Calculated properties

Q: What does r²SCAN give for Ag2 Sc1 Y1 in P4/mmm?
A: The Sc–Ag nearest-neighbor distance is 2.94 Å and the Y–Ag nearest-neighbor distance is 3.16 Å.

Q: What does r²SCAN give for Ag3 Pd4 Sb1 in I4/mmm?
A: The Pd–Ag nearest-neighbor distance is 2.76 Å and the Pd–Sb nearest-neighbor distance is 2.76 Å.

Task: estimate the r²SCAN result for Mn4 Nb1 Sn1 in F$\bar{4}$3m.
Answer: Mn–Mn nearest-neighbor distance 2.49 Å, Mn–Sn nearest-neighbor distance 2.92 Å and Nb–Mn nearest-neighbor distance 2.93 Å

Q: What does r2SCAN+U+rVV10 give for Br6 Cr1 Sc1 in P$\bar{3}$1c?
A: The Cr–Br nearest-neighbor distance is 2.52 Å and the Sc–Br nearest-neighbor distance is 2.64 Å.

Task: estimate the r²SCAN result for Ge1 Ni1 Pt2 in P4/mmm.
Answer: Pt–Ge nearest-neighbor distance 2.68 Å and Pt–Ni nearest-neighbor distance 2.68 Å

Q: What does r²SCAN give for Al1 Ga3 Ir4 in P4/mmm?
A: The Ir–Al nearest-neighbor distance is 2.60 Å and the Ir–Ga nearest-neighbor distance is 2.61 Å.

Task: estimate the r²SCAN result for Ca2 Cl2 Hg1 O10 Te4 in P$\bar{1}$.
Answer: Te–O nearest-neighbor distance 1.84 Å, Ca–O nearest-neighbor distance 2.28 Å, Hg–O nearest-neighbor distance 2.30 Å and Hg–Cl nearest-neighbor distance 2.67 Å

Task: estimate the r²SCAN result for Ir1 Sc2 Zn16 in R3m.
Answer: Zn–Zn nearest-neighbor distance 2.49 Å, Ir–Zn nearest-neighbor distance 2.62 Å, Sc–Ir nearest-neighbor distance 2.79 Å and Sc–Zn nearest-neighbor distance 3.00 Å

Task: estimate the r²SCAN result for Au1 In2 Ti5 in I4/mmm.
Answer: Ti–Au nearest-neighbor distance 2.90 Å, Ti–Ti nearest-neighbor distance 2.90 Å and In–In nearest-neighbor distance 2.91 Å

Q: What does r2SCAN+U+rVV10 give for Br6 Mg1 Rb1 Ti1 in C2/c?
A: The Ti–Br nearest-neighbor distance is 2.59 Å, the Mg–Br nearest-neighbor distance is 2.64 Å and the Rb–Br nearest-neighbor distance is 3.36 Å.

Q: What does r²SCAN give for Al3 Cu13 in Amm2?
A: The Cu–Al nearest-neighbor distance is 2.52 Å and the Cu–Cu nearest-neighbor distance is 2.52 Å.

Q: What does r2SCAN+rVV10 give for Ce2 Cu1 Rb1 S4 in Cmcm?
A: The Cu–S nearest-neighbor distance is 2.32 Å, the Ce–S nearest-neighbor distance is 2.78 Å and the Rb–S nearest-neighbor distance is 3.29 Å.

Q: What does r2SCAN+rVV10 give for K2CrU2Se6 in C2/m?
A: The Cr–Se nearest-neighbor distance is 2.64 Å, the U–Se nearest-neighbor distance is 2.86 Å and the K–Se nearest-neighbor distance is 3.26 Å.

Q: What does r2SCAN+rVV10 give for C$_8$H$_7$BrO$_3$ in C2/c?
A: The H–O nearest-neighbor distance is 0.99 Å, the C–H nearest-neighbor distance is 1.08 Å, the C–O nearest-neighbor distance is 1.23 Å, the C–C nearest-neighbor distance is 1.38 Å and the C–Br nearest-neighbor distance is 1.90 Å.

Q: What does r²SCAN give for Ti2Mo13 in P-1?
A: The Mo–Mo nearest-neighbor distance is 2.69 Å and the Ti–Mo nearest-neighbor distance is 2.73 Å.

Task: estimate the r²SCAN result for Au3 Pd12 V1 in P4/mmm.
Answer: Pd–Pd nearest-neighbor distance 2.70 Å, V–Pd nearest-neighbor distance 2.70 Å and Pd–Au nearest-neighbor distance 2.78 Å

Q: What does r2SCAN+rVV10 give for Ba2CaIn2Bi4 in C2/m?
A: The In–Bi nearest-neighbor distance is 2.94 Å, the Ca–Bi nearest-neighbor distance is 3.29 Å and the Ba–Bi nearest-neighbor distance is 3.65 Å.

Task: estimate the r²SCAN result for V5GaSn2 in I4/mcm.
Answer: Ga–Ga nearest-neighbor distance 2.48 Å, V–V nearest-neighbor distance 2.48 Å, V–Ga nearest-neighbor distance 2.68 Å and V–Sn nearest-neighbor distance 2.70 Å

Task: estimate the r²SCAN result for Al3 Au1 Ru2 in P4/mmm.
Answer: Ru–Al nearest-neighbor distance 2.52 Å and Au–Al nearest-neighbor distance 2.76 Å

Q: What does r2SCAN+rVV10 give for Al1 Ge1 Po1 in R$\bar{3}$m?
A: The Al–Ge nearest-neighbor distance is 2.45 Å and the Al–Po nearest-neighbor distance is 2.75 Å.

Task: estimate the r2SCAN+rVV10 result for La1 Se4 Si1 Tl1 in P2$_1$.
Answer: Si–Se nearest-neighbor distance 2.24 Å, La–Se nearest-neighbor distance 3.02 Å and Tl–Se nearest-neighbor distance 3.34 Å

Task: estimate the r²SCAN result for Bi3O4Br in Pnna.
Answer: Bi–O nearest-neighbor distance 2.11 Å and Bi–Br nearest-neighbor distance 3.34 Å

Task: estimate the r²SCAN result for Ba4 Cl1 O18 Os6 in I23.
Answer: Os–O nearest-neighbor distance 1.96 Å, Ba–O nearest-neighbor distance 2.67 Å and Ba–Cl nearest-neighbor distance 3.01 Å

Task: estimate the r²SCAN result for As3 Ge1 Se4 Y8 in R$\bar{3}$m.
Answer: Y–Ge nearest-neighbor distance 2.84 Å, Y–As nearest-neighbor distance 2.86 Å and Y–Se nearest-neighbor distance 2.95 Å

Q: What does r2SCAN+rVV10 give for Br8 Pb2 Sn1 Sr1 in P2/m?
A: The Sn–Br nearest-neighbor distance is 2.96 Å, the Pb–Br nearest-neighbor distance is 3.02 Å and the Sr–Br nearest-neighbor distance is 3.04 Å.

Task: estimate the r²SCAN result for Ag1 Ho1 Pb1 in P6$_3$mc.
Answer: Ag–Pb nearest-neighbor distance 2.85 Å and Ho–Ag nearest-neighbor distance 3.05 Å

Q: What does r²SCAN give for Al4 Ni3 Pd1 in P4/mmm?
A: The Ni–Al nearest-neighbor distance is 2.49 Å and the Pd–Al nearest-neighbor distance is 2.56 Å.

Task: estimate the r2SCAN+rVV10 result for Ca3In2Br8 in C2/m.
Answer: Ca–Br nearest-neighbor distance 2.85 Å and In–Br nearest-neighbor distance 3.18 Å

Task: estimate the r²SCAN result for Ga5 Ir3 La2 in Ibam.
Answer: Ir–Ga nearest-neighbor distance 2.49 Å and La–Ga nearest-neighbor distance 3.12 Å

Q: What does r2SCAN+rVV10 give for Gd1 Se4 Tl1 in P4/nbm?
A: The Se–Se nearest-neighbor distance is 2.39 Å, the Gd–Se nearest-neighbor distance is 2.99 Å and the Tl–Se nearest-neighbor distance is 3.40 Å.

Task: estimate the r2SCAN+rVV10 result for Cu2 I6 Tc1 in R$\bar{3}$.
Answer: Cu–I nearest-neighbor distance 2.51 Å and Tc–I nearest-neighbor distance 2.74 Å

Task: estimate the r²SCAN result for Co1 Ni6 W1 in Fmmm.
Answer: Ni–Ni nearest-neighbor distance 2.45 Å, Co–Ni nearest-neighbor distance 2.46 Å and W–Ni nearest-neighbor distance 2.50 Å